Simulation summary

When the gas-phase reaction Rh(EtCp)(CO)2 + H2 → RhH(CO)2 + EtCpH is calculated with transition-state theory on ωB97M(2)//PBE0-D3(BJ) (remark: not checked against measurements; the saddle lies below the separated products; oxidative addition wasn't searched), the lg(k′/s⁻¹) at 200 °C and 100 Pa coreactant partial pressure, pseudo-first-order is -14.6, the lg(k′/s⁻¹) at 300 °C and 100 Pa coreactant partial pressure, pseudo-first-order is -11.4 and the lg(k′/s⁻¹) at 400 °C and 100 Pa coreactant partial pressure, pseudo-first-order is -9.2.
We ran ωB97M-V//r2SCAN+rVV10 on the ligand transfer F* + BCl3 → Cl* + BFCl2, which hands Cl to a top Al atom (originally bonded to 3 O and 3 F; already with 1 Cl in place of as many F) on fluorinated (0001)-oriented alpha-phase Al2O3, fluorine areal density 15.3×10¹⁴ cm⁻² (1.37 nm² supercell) (remark: r2SCAN+rVV10 missed its lab check on barriers; a surface atom is also pulled from its site) and found that its forward activation barrier starting from the adsorbed reactant is 2.26 eV, its energy of the transition state relative to the isolated reactants is 1.90 eV and its E_TS − E_products(ads) is 0.17 eV.
When the reaction F* + H* → HF(g) (recombinative desorption) at the two atoms of one dimer (Si-F and Si-H) on otherwise H-passivated Si(001)-(2 × 1) surface (cell area 2.36 nm²) is calculated with r2SCAN+rVV10 (remark: the saddle may be that of another motion), the transition-state shift in the cell's outward dipole with respect to the surface before the reaction step is -0.14 e Å, the net Hirshfeld charge on the reacting F centre at the saddle point is -0.21 e and the net Hirshfeld charge on the reacting H centre at the saddle point is 0.12 e.
We ran B2GP-PLYP-D3(BJ)//ωB97X-D3(BJ) on the gas-phase dissociative ionization e⁻ + tBu-dad → (CH3)3CNCHCHNC(CH2)(CH3)2⁺ (rearranged) + H + 2 e⁻ (parent molecule: 1,4-di-tert-butyl-1,4-diazabutadiene) (remark: this method's mean absolute error is over its lab check's limit) and found that its thermochemical reaction threshold ΔE(0 K) is 8.79 eV.